Relaxed structures from a DFT study of N on O's site near the interface of amorphous Al2O3 on amorphous InGaZnO4

They can include metastable forms and reference structures, such as a clean host or a free molecule. Learned potentials proposed many of the starting structures, and made any amorphous part.

A periodic cell (Al104Ga40In40NO315Zn40, charge +3, net moment 2 μB), relaxed in HSE06:
540
Lattice="11 11 0 -11 11 0 0 0 25.6374" pbc="T T T"
O -3.4 9.432 0.19
O 0.242 9.925 0.189
Ga -2.52 14.614 0.239
Ga -2.663 3.736 0.283
O 7.608 9.482 0.29
O 0.285 20.974 0.289
In 2.545 3.942 0.494
In 2.622 14.973 0.46
O -5.292 7.176 0.624
Zn 6.791 11.187 0.652
Zn -7.452 11.532 0.699
Zn 3.59 11.578 0.695
Zn -4.052 11.152 0.755
In -7.408 7.539 1.039
O 1.392 7.689 1.001
O -1.888 16.22 1.024
Ga -5.299 5.323 1.118
O -2.026 5.32 1.061
O 3.899 5.472 1.128
In -0.054 6.128 1.094
In 3.475 7.599 1.057
In -1.582 9.041 1.058
O 1.419 18.733 1.111
O -5.261 14.012 1.202
O 5.857 14.262 1.243
Ga -5.367 15.884 1.184
O 3.848 16.42 1.25
In 0.034 17.122 1.162
In -1.566 20.092 1.172
O -1.93 2.676 1.621
O -7.643 9.791 1.576
O 3.323 9.793 1.571
O -7.948 13.215 1.641
O 3.05 13.25 1.617
O -1.882 13.585 1.625
Zn 0.038 13.865 1.597
Zn -0.036 2.923 1.684
O 0.407 11.91 1.701
O 0.406 1.005 1.803
Zn 1.449 9.865 1.785
Zn -9.509 9.631 1.877
O 0.96 4.502 2.154
O 5.585 11.328 2.172
O 0.963 15.44 2.171
O -5.214 11.188 2.345
O -1.277 7.493 2.503
O -2.21 10.537 2.461
O -1.338 18.472 2.54
O 8.854 10.524 2.623
Ga 5.814 13.081 2.599
Ga -5.204 12.98 2.659
O -4.595 16.508 2.76
Zn -2.511 16.709 2.833
O -4.599 5.566 2.884
O 4.462 7.706 2.947
Zn -2.526 5.772 2.951
O -6.673 7.686 3.053
Ga -0.649 11.285 3.075
Ga 10.425 11.295 3.177
In 4.337 9.919 3.421
Ga -8.161 13.005 3.443
Ga 2.869 13.029 3.425
Zn -2.163 2.8 3.548
O 0.422 9.726 3.461
In -6.719 9.836 3.487
Zn -2.13 13.826 3.531
O 0.423 20.681 3.508
O 1.106 17.682 3.642
O 1.198 6.747 3.651
O 7.179 12.913 3.803
O -3.795 12.968 3.804
Ga -0.164 7.956 3.917
O -6.392 13.639 3.913
O 4.622 13.638 3.914
Ga 1.395 4.896 3.954
O 2.902 11.33 4.046
Zn 5.046 15.645 4.036
Ga 1.393 15.843 3.952
Ga -0.229 18.907 3.965
O -8.108 11.316 4.096
Zn -5.928 15.681 4.064
Zn 3.034 7.109 4.223
In -3.592 10.856 4.187
O -1.724 15.543 4.23
Zn 2.916 18.086 4.246
O 1.642 3.018 4.343
O -1.688 4.498 4.263
In -4.958 7.308 4.298
In 6.099 7.405 4.346
O 6.118 9.453 4.336
In 7.563 10.9 4.367
O 1.656 13.983 4.363
O 3.264 5.168 4.527
O -4.962 9.358 4.454
O -0.874 12.439 4.476
O -0.902 1.439 4.564
O 3.246 16.156 4.558
O -3.068 6.878 4.991
Zn -9.372 10.128 5.047
Zn 1.664 10.147 5.005
O -7.993 8.795 5.119
O 3.085 8.832 5.058
O -3.081 17.931 5.101
O -2.2 10.058 5.515
O 6.231 15.136 5.531
O -4.779 15.159 5.531
Zn 0.102 2.925 5.649
Ga -5.313 13.376 5.56
Ga 5.698 13.358 5.57
O -0.335 8.091 5.703
Zn 0.149 13.949 5.681
O -0.31 19.062 5.744
O 0.877 4.923 5.849
O 8.858 10.101 5.768
O 0.874 15.895 5.851
In -2.731 4.992 5.963
O -4.429 11.855 5.952
In -2.709 16.008 5.967
O -5.905 6.796 6.126
O 5.044 6.836 6.09
O 6.639 11.889 6.058
In 2.777 4.022 6.363
In 2.794 15.03 6.375
In -1.191 11.538 6.499
In -2.31 8.213 6.558
O -6.886 13.3 6.592
O 4.115 13.302 6.59
Zn 0.318 6.55 6.713
O 0.87 10.724 6.702
Zn 0.335 17.506 6.744
In -2.232 19.216 6.732
O -10.077 10.711 6.764
In 9.878 11.516 6.84
In -7.082 8.266 6.934
In 3.893 8.32 6.939
O -1.273 13.602 7.012
O -1.269 2.61 7.104
Zn -8.274 11.912 7.122
Zn 2.72 11.927 7.147
O 1.472 2.538 7.169
O 1.486 13.543 7.2
O -6.821 10.361 7.301
O 4.162 10.399 7.32
Zn -5.345 5.396 7.432
O -1.572 6.31 7.359
Zn -5.355 16.407 7.398
O -1.541 17.23 7.385
O 1.766 7.718 7.598
O 1.822 18.635 7.598
In -4.622 10.795 7.683
O -3.552 4.47 7.804
O -3.916 8.796 7.799
O 7.055 8.8 7.849
In 6.451 10.829 7.802
O -3.568 15.443 7.785
Ga 0.847 9.323 7.932
Ga 0.882 20.231 7.902
O 3.995 4.487 7.974
O 3.997 15.495 7.994
O -2.554 11.42 8.136
O 8.464 11.434 8.431
In -2.919 13.55 8.484
O -0.826 19.882 8.48
In 8.068 13.596 8.56
Ga -6.593 13.713 8.558
Ga 4.386 13.725 8.558
O -0.842 9.068 8.654
O -4.921 12.889 8.654
O 6.063 12.921 8.653
In 0.249 3.058 8.807
In 0.251 14.022 8.834
Zn -2.43 5.569 9.011
O -6.77 8.308 9.036
O 4.211 8.329 9.042
Zn -2.424 16.488 9.027
O -7.66 12.15 9.097
O 3.32 12.186 9.136
Ga -7.101 10.196 9.192
Ga 3.891 10.229 9.206
O -5.064 6.102 9.326
O 5.908 6.107 9.282
O -0.041 1.063 9.409
O -9.01 9.736 9.353
O 1.986 9.776 9.369
O -0.027 12.084 9.533
Zn 2.271 7.598 9.581
In -4.683 8.141 9.644
O -1.575 14.758 9.629
Zn 2.281 18.578 9.584
O -1.535 3.865 9.65
In 6.302 8.129 9.674
O -5.287 10.375 9.792
O 5.67 10.425 9.859
O 1.652 3.918 10.031
In -1.629 10.915 9.966
O 1.688 14.918 10.003
Zn -9.339 11.517 10.063
Ga -1.013 18.928 10.08
O -2.661 7.102 10.236
Ga -0.988 7.932 10.172
Zn 1.663 11.51 10.178
O -2.659 18.043 10.219
Ga 4.697 5.291 10.372
O 0.501 6.937 10.405
O -6.508 14.437 10.368
O 4.527 14.432 10.387
Ga 4.717 16.293 10.42
O 0.495 17.956 10.402
In 9.391 11.231 10.453
Zn -4.866 12.233 10.559
Zn 6.034 12.368 10.572
O -2.916 12.469 10.592
O 7.966 12.75 10.68
O 3.21 6.413 10.78
O 3.228 17.429 10.792
Ga 2.849 3.028 11.191
Ga 2.863 14.031 11.189
O -1.231 9.399 11.33
O -1.262 20.368 11.27
In 1.204 5.349 11.633
In 1.227 16.361 11.589
In -1.839 3.08 11.714
O -8.85 12.41 11.665
O 2.157 12.444 11.739
In -1.833 13.827 11.713
O -7.603 9.37 11.865
O 3.385 9.353 11.863
O 5.439 5.924 12.033
Zn -3.489 6.375 11.995
Ga -6.766 7.528 12.012
Ga 4.215 7.514 11.99
O -5.094 8.486 11.988
O 5.894 8.469 11.95
Zn -3.446 17.251 11.959
O -5.567 5.943 12.076
O -0.076 14.721 12.163
O -0.033 3.694 12.305
O -5.74 12.234 12.254
O 5.219 12.223 12.278
Zn -6.002 10.345 12.43
Zn 5.018 10.327 12.361
O -2.877 15.503 12.419
O -0.915 1.034 12.499
O -2.905 4.645 12.473
O 2.847 15.271 12.511
O 2.817 4.229 12.554
O -0.861 12.155 12.853
Ga 0.888 1.253 12.967
Ga -1.203 8.972 13.135
Ga 0.964 12.314 13.118
Ga -1.207 19.89 13.059
O -2.706 18.736 13.209
O -2.699 7.798 13.252
Ga -8.731 9.111 13.321
Ga 2.29 9.126 13.347
Zn 4.349 4.891 13.426
O 0.534 19.248 13.415
O 3.257 7.349 13.524
O 0.545 8.305 13.454
Zn 4.343 15.892 13.471
O 3.249 18.373 13.534
O 0.575 5.634 13.659
Ga 5.952 13.03 13.707
Ga -5.07 13.052 13.72
O 0.625 16.576 13.671
Ga 6.68 8.419 13.756
Ga -4.313 8.467 13.803
O -3.219 13.197 13.84
O 7.812 13.206 13.786
O -9.55 10.738 13.873
O 1.553 10.779 13.929
Al -0.017 14.989 13.906
O 5.869 14.826 14.048
Al 0.055 4.014 14.101
Al -3.273 4.095 14.102
O -4.767 10.211 14.1
O 6.266 10.173 14.066
O -5.129 14.858 14.054
Al -3.238 15.054 14.085
O 0.825 2.414 14.347
O 0.997 13.638 14.371
O 9.491 9.969 14.516
O -1.516 9.956 14.634
Al 0.642 7.001 14.672
Al 0.658 17.961 14.65
In -1.704 12.071 14.831
In 9.303 12.087 14.762
O -1.584 3.844 14.866
O -1.52 14.873 14.867
O -3.557 5.605 15.082
O -7.958 9.246 15.125
O 3.108 9.226 15.13
O -3.528 16.558 15.072
O 5.742 7.58 15.218
Al -7.379 7.53 15.344
Al 3.634 7.491 15.327
O -5.273 7.64 15.252
O 4.113 5.678 15.355
O 5.34 12.448 15.392
O -5.702 12.46 15.398
O 4.124 16.722 15.367
O -0.797 7.255 15.642
Al -9.153 10.437 15.614
O -0.81 18.234 15.568
Al 1.952 10.454 15.66
Al 6.199 10.92 15.661
Al -4.826 10.951 15.696
O 3.044 3.369 15.823
O 1.97 6.767 15.766
Al -5.183 16.639 15.816
O 1.963 17.773 15.773
Al -5.187 5.731 15.867
O 3.067 14.424 15.864
O 0.67 4.251 16.031
Al -1.203 19.972 15.958
Al 1.374 2.502 16.073
Al 2.447 5.033 16.078
Al -2.365 6.515 16.065
Al -1.174 8.989 16.099
Al 1.386 13.556 16.127
Al 2.479 16.072 16.144
Al -2.345 17.47 16.062
O 7.839 11.309 16.22
O -3.193 11.324 16.259
O -8.817 11.966 16.317
O 2.229 12.024 16.307
O 8.19 8.235 16.354
O -2.825 8.261 16.38
O 0.476 9.678 16.37
Al -6.434 13.748 16.44
Al 4.605 13.778 16.403
O 0.697 15.283 16.438
O 0.396 20.662 16.399
O -0.515 1.876 16.493
O -0.476 12.893 16.465
Al -1.21 3.585 16.669
Al -1.159 14.594 16.707
O 5.545 9.74 16.784
O -5.483 9.784 16.827
O -5.28 15.08 16.815
O 5.736 15.126 16.796
Al -4.502 8.245 16.948
Al 6.5 8.182 16.902
O -2.078 5.164 17.21
O -2.062 16.155 17.24
O -7.046 7.698 17.301
O 3.958 7.654 17.289
O -2.928 13.829 17.251
O 8.055 13.824 17.254
O -4.365 6.417 17.397
O -4.351 17.356 17.374
Al -3.727 4.346 17.628
Al -3.727 15.339 17.633
O 2.724 10.188 17.69
Al 4.174 9.31 17.788
O -8.315 10.161 17.76
Al -3.112 12.18 17.796
Al 7.898 12.161 17.767
O 2.518 5.199 17.854
Al -6.834 9.342 17.853
O 4.297 12.937 17.911
O 2.59 16.241 17.909
O -6.769 12.902 17.951
O 1.52 2.577 18.052
Al 0.981 9.589 18.069
Al -8.414 12.026 18.146
Al 2.636 12.068 18.126
O 1.529 13.539 18.123
Al 0.949 20.559 18.109
Al 2.72 6.87 18.319
Al 2.755 17.902 18.359
O -0.68 3.542 18.485
O -0.824 9.088 18.512
Al 1.127 15.325 18.512
Al -0.14 1.819 18.614
O 1.383 7.966 18.577
O -0.72 14.49 18.569
O 1.36 18.923 18.589
Al 1.169 4.298 18.661
O -4.265 8.526 18.732
O 6.721 8.468 18.683
O 6.478 11.536 18.656
O -4.535 11.585 18.684
Al -0.113 12.789 18.7
O -0.781 20.103 18.701
O -10.192 11.21 18.836
O -1.684 11.816 18.768
O 9.303 11.856 18.786
O 0.146 5.751 18.912
O 0.854 11.176 18.873
O 0.109 16.731 18.996
Al -3.785 6.814 19.144
Al -3.796 17.779 19.142
Al -1.536 5.07 19.195
O -3.53 4.77 19.335
O -2.046 6.852 19.315
Al -0.3 7.444 19.258
Al -1.548 16.027 19.271
Al -0.323 18.431 19.327
Al 5.113 12.527 19.439
O -3.561 15.728 19.365
O -2.071 17.813 19.372
Al -5.958 12.498 19.489
O -6.453 9.376 19.641
O 4.539 9.363 19.581
Al -1.517 10.289 19.628
Al 6.381 9.947 19.706
Al 9.534 10.367 19.698
Al -4.625 10.002 19.791
O 3.458 6.754 19.947
O -7.717 11.835 19.945
O 3.352 11.911 19.87
O 3.514 17.764 19.956
O 1.902 15.239 20.3
O 0.461 1.968 20.418
O 1.954 4.234 20.35
O -5.015 6.421 20.373
O 5.966 6.416 20.388
O 7.998 10.173 20.43
O 6.023 13.823 20.375
O -3.001 10.17 20.501
O 0.439 12.877 20.505
O -5.146 13.864 20.47
Al -6.137 7.784 20.733
Al 4.837 7.783 20.708
Al 0.96 11.162 20.739
Al -9.998 11.267 20.676
Al 3.766 10.49 20.846
Al -4.855 15.667 20.797
Al 6.176 15.657 20.757
O -1.231 4.741 20.926
O -9.04 9.745 20.857
O 2.113 9.743 20.886
O -5.41 11.382 20.917
O 5.554 11.361 20.918
O 0.101 7.477 20.988
Al -7.32 10.362 20.996
O -1.288 15.681 21.032
Al 2.975 16.461 21.008
Al 2.965 5.498 21.082
O -0.553 10.306 21.065
O 0.045 18.485 21.06
O 10.398 10.511 21.208
O 6.174 8.84 21.368
Al 1.348 14.004 21.423
Al 1.337 3.002 21.48
O -4.814 8.811 21.47
O 4.396 15.523 21.601
Al 1.653 8.121 21.748
Al -4.495 12.714 21.738
Al 6.713 12.745 21.661
O 4.427 4.733 21.8
Al 0.049 5.781 21.784
Al 0.106 16.744 21.81
Al 1.592 19.177 21.766
O -7.382 8.383 21.97
Al 7.529 9.722 22.026
O 1.807 6.277 22.144
O 3.672 8.173 22.057
Al -3.382 9.556 22.099
O 1.879 17.331 22.091
O -2.799 13.193 22.212
O 8.304 13.454 22.18
O -3.841 4.84 22.306
Al -2.179 14.92 22.338
O -3.806 15.771 22.344
Al -2.116 4.25 22.387
O 2.723 13.365 22.45
O -9.86 11.621 22.477
O -8.239 13.543 22.523
O 0.441 3.966 22.619
O 0.983 11.382 22.562
O 0.55 14.988 22.607
Al -0.405 10.155 22.844
O -7.111 10.949 22.77
O -1.938 8.995 22.942
O 3.825 10.776 22.86
O 7.225 11.3 22.898
Al 4.158 14.302 22.855
Al -0.173 21.51 22.916
O 5.537 13.158 22.999
Al -6.803 14.421 22.965
O -1.217 5.91 23.081
O -3.923 11.036 23.097
O -5.373 13.375 23.146
O 0.775 8.8 23.246
O -0.903 17.01 23.22
O 8.522 8.947 23.252
Al 2.415 11.845 23.329
Al -8.429 11.954 23.338
O 0.648 19.945 23.299
O -6.013 6.463 23.523
Al 3.978 9.005 23.538
Al 5.498 11.32 23.544
Al -6.886 7.933 23.593
Al -4.481 5.745 23.696
Al -5.637 10.778 23.736
Al -2.598 12.239 23.748
Al -1.741 7.415 23.763
Al 8.648 12.704 23.783
Al -1.586 18.43 23.812
Al -4.117 16.545 23.874
O 5.653 9.47 23.978
O -1.09 11.397 24.109
O 10.033 11.587 24.149
O -1.747 14.696 24.105
O -1.68 3.538 24.194
N 5.205 6.532 24.227
O -3.441 7.12 24.17
O -5.639 9.094 24.237
Al 0.1 3.918 24.31
Al 0.046 15.029 24.265
O -3.261 17.968 24.35
Al 7.121 8.632 24.513
O 4.123 14.482 24.61
O -6.881 14.48 24.727
O 2.796 19.1 24.716
O 2.902 8.476 24.779
Al 1.034 8.46 24.994
O -8.851 11.575 24.962
O 2.12 11.607 24.995
Al -5.274 13.52 25.041
Al 1.031 19.467 25.045
O -4.351 4.578 25.08
O 7.488 12.994 25.13
Al 5.744 13.751 25.119
O 1.02 5.134 25.173
O -0.751 7.667 25.206
Al -4.435 8.194 25.173
O -5.806 11.745 25.217
O 5.194 11.922 25.189
O -3.479 12.859 25.17
O -4.269 15.463 25.244
O 1.063 16.103 25.218
O 5.362 7.197 25.269
O 0.379 13.571 25.259
O -0.718 18.746 25.307
O 0.589 2.601 25.38
Al 0.362 11.764 25.436
Al 0.474 0.792 25.59
